Simulation summary

[r2SCAN and HSE06] AlCr4CuS8 (F-43m, #216): elastic constant (C11) = 152 GPa, elastic constant (C12) = 71.8 GPa, elastic constant (C44) = 53.7 GPa
[DFT-r2SCAN] B6O12SZn4 (I-43m, #217): elastic constant (C11) = 298 GPa, elastic constant (C12) = 139 GPa, elastic constant (C44) = 99.3 GPa
[DFT-r2SCAN] FeNb2PdSn2 (I-42d, #122): elastic constant (C11) = 256 GPa, elastic constant (C12) = 116 GPa, elastic constant (C13) = 109 GPa, elastic constant (C33) = 265 GPa, elastic constant (C44) = 67.7 GPa, elastic constant (C66) = 58.5 GPa
[DFT-r2SCAN] Ag2SSe3Y2 (Cm, #8): elastic constant (C44) = 30.0 GPa, elastic constant (C55) = 29.0 GPa, elastic constant (C66) = 24.2 GPa, elastic constant (C15) = -0.7 GPa, elastic constant (C25) = -1.2 GPa, elastic constant (C35) = -0.9 GPa
[r2SCAN+U and HSE06] AlCoFeO4 (P4122, #91): elastic constant (C11) = 333 GPa, elastic constant (C12) = 100 GPa, elastic constant (C13) = 160 GPa, elastic constant (C33) = 264 GPa, elastic constant (C44) = 116 GPa, elastic constant (C66) = 54.0 GPa
[DFT-r2SCAN] Lu(CH3ON)2(HCO2)3 (C2, #5): elastic constant (C44) = 14.5 GPa, elastic constant (C55) = 12.5 GPa, elastic constant (C66) = 23.9 GPa, elastic constant (C15) = 0.9 GPa, elastic constant (C25) = -0.4 GPa, elastic constant (C35) = -1.4 GPa
[DFT-r2SCAN] AgCuSc2O4 (P-6m2): elastic constant (C11) = 221 GPa, elastic constant (C12) = 70.6 GPa, elastic constant (C13) = 94.3 GPa, elastic constant (C33) = 373 GPa, elastic constant (C44) = 14.1 GPa
[DFT-r2SCAN] CaTiSi2O7 (C2): elastic constant (C11) = 298 GPa, elastic constant (C12) = 101 GPa, elastic constant (C13) = 120 GPa, elastic constant (C22) = 220 GPa, elastic constant (C23) = 127 GPa, elastic constant (C33) = 257 GPa
[DFT-r2SCAN] B2BiHO5 (P31, #144): elastic constant (C11) = 194 GPa, elastic constant (C12) = 55.5 GPa, elastic constant (C13) = 65.5 GPa, elastic constant (C33) = 149 GPa, elastic constant (C44) = 40.0 GPa, elastic constant (C14) = -0.6 GPa
[DFT-r2SCAN] La2GeMoO8 (I-4): elastic constant (C16) = -31.7 GPa
[r2SCAN+U and HSE06] Cr2NiO6Ti (R3, #146): elastic constant (C11) = 367 GPa, elastic constant (C12) = 162 GPa, elastic constant (C13) = 153 GPa, elastic constant (C33) = 328 GPa, elastic constant (C44) = 117 GPa, elastic constant (C14) = -3.3 GPa
[r2SCAN+rVV10 and r2SCAN] CuAu-type copper indium telluride: elastic constant (C11) = 86.7 GPa, elastic constant (C12) = 26.4 GPa, elastic constant (C13) = 43.8 GPa, elastic constant (C33) = 71.5 GPa, elastic constant (C44) = 29.1 GPa, elastic constant (C66) = 13.0 GPa
[DFT-r2SCAN] ordered Cd0.2Zn0.8Se (I-4m2, #119): elastic constant (C11) = 104 GPa, elastic constant (C12) = 30.4 GPa, elastic constant (C13) = 51.8 GPa, elastic constant (C33) = 85.7 GPa, elastic constant (C44) = 34.5 GPa, elastic constant (C66) = 16.0 GPa
[DFT-r2SCAN] ordered Mg0.5Hg0.5S (P-4m2, #115): elastic constant (C11) = 90.5 GPa, elastic constant (C12) = 37.7 GPa, elastic constant (C13) = 52.2 GPa, elastic constant (C33) = 67.4 GPa, elastic constant (C44) = 25.0 GPa, elastic constant (C66) = 10.4 GPa
[DFT-r2SCAN] O5SiZn2 (Imm2, #44): elastic constant (C11) = 147 GPa, elastic constant (C12) = 98.2 GPa, elastic constant (C13) = 71.5 GPa, elastic constant (C22) = 191 GPa, elastic constant (C23) = 60.8 GPa, elastic constant (C33) = 137 GPa
[DFT-r2SCAN] AgAlS4Zn2 (I-42m, #121): elastic constant (C11) = 99.6 GPa, elastic constant (C12) = 63.2 GPa, elastic constant (C13) = 64.6 GPa, elastic constant (C33) = 97.2 GPa, elastic constant (C44) = 38.4 GPa, elastic constant (C66) = 40.4 GPa
[DFT-r2SCAN] Nb2O13Se4 (Pc, #7): elastic constant (C11) = 93.9 GPa, elastic constant (C12) = 5.4 GPa, elastic constant (C13) = 25.5 GPa, elastic constant (C22) = 67.4 GPa, elastic constant (C23) = 8.6 GPa, elastic constant (C33) = 100 GPa
[r2SCAN+U and HSE06] C-type iron(III) metaphosphate: elastic constant (C46) = 0.8 GPa
[DFT-r2SCAN] BeCdSe2 (Pmc21, #26): elastic constant (C44) = 25.8 GPa, elastic constant (C55) = 22.9 GPa, elastic constant (C66) = 22.0 GPa
[r2SCAN+rVV10 and r2SCAN] F2I2O6Sn (P21, #4): elastic constant (C46) = 1.5 GPa
[DFT-r2SCAN] KBiP2S6 (P21): elastic constant (C11) = 34.7 GPa, elastic constant (C12) = 9.2 GPa, elastic constant (C13) = 12.4 GPa, elastic constant (C22) = 18.4 GPa, elastic constant (C23) = 12.8 GPa, elastic constant (C33) = 27.0 GPa
[DFT-r2SCAN] Cu2Ga2TeS3 (C2): elastic constant (C11) = 123 GPa, elastic constant (C12) = 60.5 GPa, elastic constant (C13) = 44.1 GPa, elastic constant (C22) = 104 GPa, elastic constant (C23) = 59.2 GPa, elastic constant (C33) = 120 GPa
[r2SCAN+rVV10 and r2SCAN] BeMgTe2 (I-42d, #122): elastic constant (C11) = 73.8 GPa, elastic constant (C12) = 37.8 GPa, elastic constant (C13) = 38.7 GPa, elastic constant (C33) = 60.7 GPa, elastic constant (C44) = 31.1 GPa, elastic constant (C66) = 27.9 GPa
[r2SCAN+U and PBEsol+U] Co2Mn3O8 (Pmn21, #31): elastic constant (C11) = 351 GPa, elastic constant (C12) = 120 GPa, elastic constant (C13) = 99.2 GPa, elastic constant (C22) = 327 GPa, elastic constant (C23) = 102 GPa, elastic constant (C33) = 214 GPa
[r2SCAN+rVV10 and r2SCAN] HgMgSSe (R3m, #160): elastic constant (C11) = 81.5 GPa, elastic constant (C12) = 45.0 GPa, elastic constant (C13) = 39.5 GPa, elastic constant (C33) = 85.4 GPa, elastic constant (C44) = 13.1 GPa, elastic constant (C14) = -7.1 GPa
[r2SCAN+U and HSE06] Co2Mg3O7 (Cmc21, #36): elastic constant (C44) = 108 GPa, elastic constant (C55) = 96.8 GPa, elastic constant (C66) = 100 GPa
[r2SCAN+U and HSE06] BaMnMoO6 (P312, #149): elastic constant (C11) = 211 GPa, elastic constant (C12) = 101 GPa, elastic constant (C13) = 57.5 GPa, elastic constant (C33) = 115 GPa, elastic constant (C44) = 33.9 GPa, elastic constant (C15) = 18.4 GPa
[DFT-r2SCAN] B3Be3F4NaO9Sr3 (R3m, #160): elastic constant (C11) = 134 GPa, elastic constant (C12) = 64.7 GPa, elastic constant (C13) = 53.7 GPa, elastic constant (C33) = 132 GPa, elastic constant (C44) = 30.8 GPa, elastic constant (C14) = 13.7 GPa
[r2SCAN+rVV10 and r2SCAN] ordered Mg0.5Hg0.5Te (Pmn21, #31): elastic constant (C44) = 18.7 GPa, elastic constant (C55) = 18.9 GPa, elastic constant (C66) = 7.5 GPa
[r2SCAN+U and HSE06] CrCuO12V4 (C2, #5): elastic constant (C11) = 130 GPa, elastic constant (C12) = 57.7 GPa, elastic constant (C13) = 53.2 GPa, elastic constant (C22) = 103 GPa, elastic constant (C23) = 50.4 GPa, elastic constant (C33) = 116 GPa
[r2SCAN+U and HSE06] B7Fe3O14 (Cc, #9): elastic constant (C44) = 92.1 GPa, elastic constant (C55) = 91.0 GPa, elastic constant (C66) = 108 GPa, elastic constant (C15) = 7.8 GPa, elastic constant (C25) = -6.1 GPa, elastic constant (C35) = 1.8 GPa
[r2SCAN+rVV10 and r2SCAN] AsCaMgPSr (Cmc21, #36): elastic constant (C44) = 30.3 GPa, elastic constant (C55) = 41.3 GPa, elastic constant (C66) = 45.8 GPa